Calculated properties

According to r2SCAN, La2FeSi2 (C2/m) has an elastic constant (C11) of 92.2 GPa, an elastic constant (C12) of 45.1 GPa, an elastic constant (C13) of 35.1 GPa, an elastic constant (C22) of 127 GPa, an elastic constant (C23) of 30.2 GPa and an elastic constant (C33) of 131 GPa. At the r2SCAN+rVV10 level, Cd2(C4O4)(OH)2 (Pbca) shows a mean electron mass of 0.54 electron masses. At the r2SCAN+U shifted to the HSE06 gap level, Na2Co2MnO6 (C2/m) shows a refractive index at long wavelengths of 2.17, an electronic permittivity of 4.73, a refractive index at 589 nm of 2.27, a birefringence at long wavelengths of 0.298, a birefringence at 589 nm of 0.346 and a Abbe number of 16. According to r2SCAN, tetragonal tungsten bronze Ba3ZrTa4O15 has a density of 7.54 g/cm³. At the r2SCAN level, BaMgNiH4 (P2_13) shows a gap slope with pressure of 10.7 meV/GPa, a calculated gap slope with log volume of -0.54 eV, a calculated least direct gap slope with log volume of -0.90 eV and a hydrostatic bulk modulus of 50.4 GPa. According to r2SCAN, Ta2V3Co (R-3m) has a magnetisation of 0.21 T and a spin polarisation at Fermi level of 36 %. At the r2SCAN level, Ca2MnPt4Ge3 (P-4m2) shows a mean Bader basin volume (Ca) of 13.4 Å³, a mean Bader basin volume (Mn) of 12.7 Å³, a mean Bader basin volume (Pt) of 24.6 Å³ and a mean Bader basin volume (Ge) of 16.4 Å³. At the r2SCAN level, BaPt(AsO4)2 (C2/m) shows an elastic constant (C11) of 89.3 GPa, an elastic constant (C12) of 35.0 GPa, an elastic constant (C13) of 33.6 GPa, an elastic constant (C22) of 188 GPa, an elastic constant (C23) of 69.9 GPa and an elastic constant (C33) of 109 GPa.